First-principles data

Within rev-vdW-DF2, N$_{2}$ on the (0001) surface of ruthenium precovered with 9.8 CO species per nm² (1.02 nm² surface supercell) is found to have a closest N(ads)–Ru(surf) contact of 2.05 angstrom and a N–N bond length in the adsorbate of 1.11 angstrom.
CH$_{3}$NH on Al/Ru-terminated RuAl(110) was studied in rev-vdW-DF2, where its closest N(ads)–Ru(surf) contact equals 2.11 angstrom, its C-H bond length of the adsorbed species equals 1.10 angstrom, its C-N bond length of the adsorbed species equals 1.48 angstrom and its N-H bond length of the adsorbed species equals 1.03 angstrom.